Calculated properties

r2SCAN+rVV10 shifted to the HSE06 gap gives cesium magnesium zinc selenide (Cs2MgZn2Se4) (C2/m) a static index of refraction (electronic only) of 2.26, a clamped-ion dielectric permittivity ε(∞) of 5.09, a n(589 nm) of 2.37, a birefringence in the long-wavelength limit of 0.066, a birefringence at 589 nm of 0.080 and an Abbe number Vd of 15.
r2SCAN+U predicts that calcium zinc cobalt fluoride (CaZnCo2F8) (Cmmm) has a shortest Co–F distance of 2.01 angstrom, a shortest Zn–F distance of 2.03 angstrom and a shortest Ca–F distance of 2.20 angstrom.